Simulation summary

HSE06 hybrid DFT run on hexagonal WSi2 (P6222), Nb substitutional on Si, 1-in-18 replacement finished: calculated energy gap between occupied and unoccupied states = 0.000 eV
DFT (PBEsol) run on BaLaCuO4 (Fmm2) (remark: doubtful: it relaxed to a cell whose proportions differ from the given one's by over 8%) finished: DOS near EF (about ±0.4 eV) = 0.272 states/eV per atom
HSEsol run on Sb8Te3 (C2/m) finished: DOS near EF (about ±0.4 eV) = 0.120 states/eV per atom
WC run on Ca2AuGe2 (C2/m), Ti substituting for Ca (11-fold site), 1 in 12 (remark: doubtful: it includes the strain energy of another functional's geometry) finished: substitution energy E_sub = 1.80 eV